According to DFT-HSE06, As on Si's site next to a vacancy of C in 4H-SiC (space group P63mc) (4H polytype, charge +2, spin 1/2, on the hexagonal site of C and the hexagonal site of Si, about C3v symmetry, nucleus: C with 4 Si at 1.84 to 1.91 Å, 4.74 Å from the atom with the most spin, mean of 3 alike) has a smallest-magnitude principal component of the carbon-13 HFC tensor of 6.59 MHz, a principal ¹³C hyperfine coupling constant of intermediate magnitude of 6.61 MHz, a largest-magnitude principal value of the ¹³C hyperfine tensor of 16.4 MHz and a core-polarization contribution to the ¹³C isotropic hyperfine coupling constant of -3.01 MHz.